{"formula": "CSi3", "sg": "P2/m", "xc": "PET-OMat-S (machine-learned potential)", "highest zone-centre vibration of the computed cell [cm⁻¹]": 805.7}
{"formula": "CaAgO2", "sg": "C2/m", "xc": "vdW-DF3-opt1", "highest zone-centre vibration of the computed cell [cm⁻¹]": 461.4}
{"formula": "CsAuBr2", "sg": "C2/m", "xc": "hybrid DFT (HSE06)", "highest zone-centre vibration of the computed cell [cm⁻¹]": 245.8}
{"formula": "Rh4SbAs3Se4", "sg": "R3", "xc": "hybrid DFT (HSE06)", "highest zone-centre vibration of the computed cell [cm⁻¹]": 291.9, "energy of mixing from RhSbSe and RhAsSe in the P213 structure [meV/atom]": 21.39}
{"formula": "Cd3ZnSe4", "sg": "I-42m", "xc": "DFT-PBEsol", "highest zone-centre vibration of the computed cell [cm⁻¹]": 206.2}
{"formula": "W2AlInO8", "sg": "Cm", "xc": "hybrid DFT (HSE06)", "highest zone-centre vibration of the computed cell [cm⁻¹]": 880.5, "energy of mixing from WAlO4 and WInO4 in the C2/m structure [meV/atom]": 19.08}
{"formula": "bromine chloride (BrCl)", "sg": "Cm", "xc": "rVV10", "highest zone-centre vibration of the computed cell [cm⁻¹]": 308.4}
{"formula": "Cr5Mn", "sg": "Cmmm", "xc": "SevenNet-l3i5 (machine-learned potential)", "highest zone-centre vibration of the computed cell [cm⁻¹]": 356.7}
{"formula": "LiFeF4", "sg": "Cmmm", "case": "-0.8% uniaxial strain along [100]", "xc": "DFT-PBEsol", "highest zone-centre vibration of the computed cell [cm⁻¹]": 538.5, "largest spin moment on one atom [μB]": 3.907, "energy relative to the unstrained cell [meV/atom]": 0.344, "uniaxial stress, positive in tension [GPa]": -1.283}
{"formula": "BaSrLuBiO6", "sg": "F-43m", "xc": "DFT-PBEsol", "highest zone-centre vibration of the computed cell [cm⁻¹]": 721.4}
{"formula": "BaPbGa2Al2Se8", "sg": "P422", "xc": "DFT (r2SCAN)", "highest zone-centre vibration of the computed cell [cm⁻¹]": 396.2, "energy of mixing from PbGaAlSe4 and BaGaAlSe4 in the P4/nbm structure [meV/atom]": 3.805}
{"formula": "MnRu2Al", "sg": "R-3m", "xc": "CHGNet 0.3.0 (machine-learned potential)", "highest zone-centre vibration of the computed cell [cm⁻¹]": 209.4}
{"formula": "Ga3BN4", "sg": "P-43m", "xc": "B3LYP", "highest zone-centre vibration of the computed cell [cm⁻¹]": 746.6, "energy of mixing from GaN and BN in the F-43m structure [meV/atom]": 223.7}
{"formula": "Sc2Al2GeO8", "sg": "C2/m", "xc": "rigid-ion Morse (force field)", "highest zone-centre vibration of the computed cell [cm⁻¹]": 887.2}
{"formula": "PtSe2O8", "sg": "C2/m", "xc": "MACE-MPA-0+D3(BJ) (machine-learned potential)", "highest zone-centre vibration of the computed cell [cm⁻¹]": 910.3}
{"formula": "MgHg4O5", "sg": "I-4", "xc": "MACE-MPA-0 (machine-learned potential)", "highest zone-centre vibration of the computed cell [cm⁻¹]": 474.3}